Calculated properties

| Compound | Symmetry | Case | Functional | Remark | m_e* [m_0] |
|---|---|---|---|---|---|
| HfPdPb | F-43m | - | DFT-r2SCAN | - | 0.51 |
| trigonal ZnRa2F6 | P-3m1, no. 164 | - | WC | - | 0.38 |
| trigonal Zn4BeMgS6 | P3m1, no. 156 | - | PBEsol+U | doubtful | 0.22 |
| rhombohedral SrNa4P2 | R-3m, no. 166 | - | r2SCAN+SOC | - | 0.16 |
| tetragonal strontium thioaluminate | I422, no. 97 | - | rev-vdW-DF2 | doubtful | 0.31 |
| Hf2N2Se | Immm | - | DFT-PBEsol | doubtful | 0.40 |
| monoclinic Zn3CdSe2Te2 | Cm, no. 8 | - | AM05 | - | 0.08 |
| ScGe2TaO6 | Amm2 | - | DFT-r2SCAN | - | 0.57 |
| In2Al2PSb3 | Pmm2 | - | r2SCAN+D4 | doubtful | 0.15 |
| monoclinic TiZrHf2Se8 | C2/m, no. 12 | - | DFT-HSE06 | doubtful | 0.48 |
| tetragonal In5P2As3 | I-4m2, no. 119 | - | DFT-HSE06 | - | 0.04 |
| orthorhombic SnPb4Te5 | Immm, no. 71 | - | DFT-PBEsol | doubtful | 0.12 |
| monoclinic In2CdBa2O6 | C2/m, no. 12 | - | r2SCAN+D3(BJ)-ATM | - | 0.38 |
| orthorhombic TaScN2O | Ima2, no. 46 | - | optB86b-vdW | - | 0.47 |
| rhombohedral RhLi2CsCl6 | R-3, no. 148 | - | DFT-r2SCAN | doubtful | 3.06 |
| tetragonal Mg2RbKAs2 | P4mm, no. 99 | - | rMGGAC | - | 0.23 |
| tetragonal Li6SbAs | P4/nmm, no. 129 | 2 + 2 superlattice | WC | doubtful | 0.38 |
| orthorhombic Bi2NbTaO10 | Amm2, no. 38 | - | DFT-HSE06 | - | 0.87 |
| monoclinic Si2STe3 | Cm, no. 8 | - | DFT (LDA) | doubtful: the gap is so narrow that the bands may be inverted | 0.39 |
| tetragonal AlNaSiSe4 | I-4, no. 82 | - | HSE12 | - | 0.76 |
| rhombohedral Ga6InP7 | R3m, no. 160 | - | DFT-r2SCAN | doubtful | 0.21 |
| orthorhombic SnNa2GeTe4 | Fmm2, no. 42 | - | DFT-HSE06 | - | 0.26 |
| orthorhombic AgLuOS | Cmme, no. 67 | - | AM05 | - | 0.82 |
| trigonal Sr3SSe2 | P-3m1, no. 164 | - | WC | - | 0.39 |
| triclinic InLiRb2Br2Cl4 | P-1, no. 2 | - | DFT-PBEsol | - | 0.60 |
| trigonal HgMg2SSe2 | P3m1, no. 156 | - | DFT-PBEsol | - | 0.09 |
| tetragonal CdRb2Br4 | I4/mmm, no. 139 | - | DFT-PBEsol | - | 0.42 |
| caesium silver bismuth bromide double perovskite | - | at 2 GPa | DFT (LDA) | - | 0.26 |
| monoclinic AgYCaSrSe4 | P2/m, no. 10 | - | DFT (LDA) | - | 0.39 |
| orthorhombic Mg3O2Se | Immm, no. 71 | - | PBEsol+D3(BJ) | - | 0.23 |
| triclinic ZnMg3Cd2S2Se4 | P1, no. 1 | - | r2SCAN+D4 | - | 0.19 |
| rhombohedral In2GaLaO6 | R-3, no. 148 | - | r2SCAN+rVV10 | - | 0.36 |